{"formula": "Ga7InS2Se6", "sg": "P3m1", "case": "pressure: 0.5 GPa", "xc": "rVV10", "frequency of the lowest Γ-point optical mode (negative values denote imaginary frequencies) [cm^-1]": 14.22}
{"formula": "intermetallic ZrNi4Ag", "sg": "F-43m", "case": "-1.2% (001) biaxial strain", "xc": "PET-OMAD-S (machine-learned potential)", "total energy per atom referenced to zero strain [meV per atom]": 3.478, "mean in-plane stress (negative in compression) [GPa]": -3.708}